Computed values

γ-titanium aluminide (P4/mmm), point defect Rh_Ti, 12.5% Rh doping / hybrid DFT (HSE06) / DOS within ~0.4 eV of E_F 0.571 states/eV per atom
rhombohedral La3P2 (lanthanum phosphide) (R-3m) / DFT-PBEsol / DOS within ~0.4 eV of E_F 0.930 states/eV per atom
TlCoF6 (R-3), Pb substituting for Tl, 1 in 4 / WC (remark: doubtful: the run may have ended in a false, metastable or unconverged electronic or spin state) / DOS within ~0.4 eV of E_F 0.369 states/eV per atom / degree of spin polarisation around E_F -83.32 % / total spin magnetic moment of the cell 10.99 Bohr magnetons / maximum spin magnetic moment on a single atom 2.899 Bohr magnetons
Cu4MoSO10 (Cm) / DFT (r2SCAN) / DOS within ~0.4 eV of E_F 0.399 states/eV per atom / ΔH_mix relative to Cu2MoO5 (C2/m) and Cu2SO5 (C2/m) 32.35 meV atom⁻¹